Simulation summary

| crystal | case | method | remark | energy required to break the bond at T = 0 K [eV] |
|---|---|---|---|---|
| gas-phase dissociation Ge(O)Me2 → Ge(O)Me + CH3 | - | B2GP-PLYP-D3(BJ)//ωB97X-D3(BJ) | not checked against measurements | 2.89 |
| reaction MoO₂Cl₂(g) → MoOCl₂(g) + O(g) | - | B2GP-PLYP-D3(BJ)//ωB97X-D3(BJ) | not checked against measurements | 6.41 |
| gas-phase dissociation GeMe2(tBu) → GeMe(tBu) + CH3 | - | B2GP-PLYP-D3(BJ)//ωB97X-D3(BJ) | not checked against measurements | 2.12 |
| the gas-phase dissociation IrCp(thf) → Ir(thf) + Cp | thf: tetrahydrofuran | PBE0-D3(BJ)//ωB97X-D3(BJ) | not checked against measurements; includes a large, rough spin-orbit shift; a ground state's spin is unsure | 3.58 |